DFT results

Al4SnSiTe2 in I-4, +1% biaxial strain in the (001) plane
functional: HSE06
cell volume per atom: 28.5 Å3/atom

Fe2HfGe in Fm-3m
functional: RPA@r2SCAN
enthalpy of formation: -0.31 eV atom⁻¹

PtPdB in P2/m
functional: r2SCAN+rVV10
remark: doubtful: it includes the strain energy of another functional's geometry
ΔE relative to the Pmn21 configuration: -10.64 meV/atom

Al4NiCoIr2 in P4mm
functional: PBEsol
transverse wave speed cT in a polycrystalline solid: 3.245 km s⁻¹
Debye temperature from elastic constants: 464.3 K

PtWS2Se2 in Cm
functional: r2SCAN+D3(BJ)
cell volume per atom: 20.2 Å3/atom

IrMo4 in I4/m
functional: PET-OMat-S (machine-learned potential)
lowest Γ-point phonon frequency excluding acoustic modes (imaginary reported as negative): 93.61 1/cm

H4MnNBr3 in P63, on the lattice of H4FeNBr3
functional: r2SCAN
calculated bandgap energy: 2.10 eV

Nb6PbS16 in Amm2
functional: HISS
calculated bandgap energy: 0.00 eV

Zn3AuSr4 in Pmm2
functional: r2SCAN
lattice parameter a: 4.574 angstrom
cell parameter along the b axis: 4.579 angstrom
c-axis lattice parameter: 11.78 angstrom
density: 5.006 g/cm³
⟨dNN⟩: 2.973 angstrom

ZnCaSrP2 in Cmc21, (001) biaxial strain, ε∥ = -3%, ε⊥ = 0
functional: PBEsol
calculated bandgap energy: 0.63 eV

AlIn3P2As2 in Cm
functional: PBEsol
calculated smallest valence-to-conduction band gap at the same k-point: 0.539 eV

VTi4C2N3 in R3m
functional: PBEsol
cell volume per atom: 9.4 Å3/atom